First-principles data

At the r2SCAN meta-GGA level, trirutile-type lithium hexafluorogermanate shows an ε(0) of 6.1.

At the r2SCAN+U and HSE06 level, triclinic AgMnF₆ (P1̄, #2) shows an ε(0) of 6.4.

At the r2SCAN meta-GGA level, monoclinic InAs₃O₉ (Cc, #9) shows an ε(0) of 6.7.

According to r2SCAN and r2SCAN+rVV10, AgCd2InS4 (I-42m) has an ε(0) of 9.2.